DFT results

Crystal, Space group, Case, Theory, Result, experiment
barium zirconate (BaZrO3), P4mm, at a pressure of 8 GPa, PBEsol, unit-cell parameter a 4.129 Å; c lattice constant 4.129 Å; density ρ 6.524 g cm⁻³; nearest-neighbor distance averaged over all atoms 2.235 Å; mean Zr-site bond distance (CN = 6) 2.064 Å, "BaZrO3 (cubic perovskite, Pm-3m) at ambient pressure: density = 6.23 g/cm³ (theoretical density)"
Rb2SrPbBr6, P21/c, -3.6% uniaxial strain along [100], PBE, unit-cell parameter a 11.21 Å; lattice parameter b 8.195 Å; c lattice constant 8.536 Å; density ρ 4.002 g cm⁻³; nearest-neighbor distance averaged over all atoms 3.118 Å; distance from rubidium to the closest atom in its first coordination shell 3.431 Å, -
Li4GeO4, P-1, -1% biaxial strain in the (001) plane, PBEsol, unit-cell parameter a 5.083 Å; lattice parameter b 5.110 Å; c lattice constant 7.668 Å; density ρ 3.135 g cm⁻³; nearest-neighbor distance averaged over all atoms 1.844 Å; distance from germanium to the closest atom in its first coordination shell 1.746 Å, -
Cu2Sb, P4/nmm, -0.5% uniaxial strain along [110], r2SCAN, unit-cell parameter a 3.995 Å; c lattice constant 6.062 Å; density ρ 8.540 g cm⁻³; nearest-neighbor distance averaged over all atoms 2.592 Å; distance from copper to the closest atom in its first coordination shell 2.566 Å; maximum first-shell Cu–neighbour separation r_max 2.842 Å, "unstrained Cu2Sb (Cu2Sb type, P4/nmm): a = 4, c = 6.1 Å; unstrained Cu2Sb (cuprostibite, P4/nmm): density = 8.42 g/cm³ (calculated from cell, natural mineral, X-ray)"